At the r2SCAN level, GaN: GaN with 1 C and 1 Mg added, and 2 Ga and 1 N removed, in charge state −2, structure 29b63a shows an energy relative to the starting structure of -0.78 eV. At the r2SCAN level, ZrO2: monoclinic ZrO2 with 2 Al and 1 Cl added, and 2 Zr removed, in charge state −1, structure f5b8b3 shows an energy relative to the starting structure of -0.51 eV. According to PBEsol, Si: silicon with 3 O added and 1 Si removed, structure 4a8bca has an energy relative to the starting structure of 0.38 eV. At the PBEsol level, Ge: the Ge(001) surface with 3 O and 2 H added, structure c8385b shows an energy relative to the starting structure of -2.79 eV. According to PBEsol, SiO2: α-quartz with 1 F and 2 H added, in charge state −1, structure 788a4e has an energy relative to the starting structure of -1.13 eV. At the PBEsol level, TiN: the TiN(001) surface with 3 Al added and 1 N removed, structure 843f49 shows an energy relative to the starting structure of 0.66 eV. At the PBEsol level, InSe: monolayer InSe with 2 O and 1 H added, and 1 In and 1 Se removed, structure b2472d shows an energy relative to the starting structure of -0.38 eV. At the PBEsol level, MoS2: monolayer MoS2 with 1 Mo, 1 O and 2 H added, structure 852c57 shows an energy relative to the starting structure of -2.75 eV. At the r2SCAN level, HfO2: monoclinic HfO2 with 2 Ta added, and 2 Hf and 1 O removed, in charge state +2, structure d9c898 shows an energy relative to the starting structure of -0.36 eV. According to PBEsol, Al2O3: α-Al2O3 with 1 N added and 3 O removed, in charge state +1, structure f6ee39 has an energy relative to the starting structure of -0.24 eV. According to PBEsol, Ru: the Ru(0001) surface with 4 Cl added, structure c6bb0e has an energy relative to the starting structure of -3.28 eV. According to r2SCAN, In2O3: In2O3 with 2 Sn added and 3 In removed, in charge state −1, structure 4584dd has an energy relative to the starting structure of -0.44 eV. At the PBEsol level, AlN: AlN with 3 N, 1 Sc and 1 Si added, and 2 Al removed, in charge state +1, structure 7fcc37 shows an energy relative to the starting structure of -0.53 eV.